ordered Sr₀.₅Ca₀.₅Al₂O₄ (Imm2, No. 44) / AFQMC on cohesion (with the RPA's size correction) / cohesive energy by AFQMC: 6.198 eV per atom / share of the cohesive energy that comes from correlation: 28 %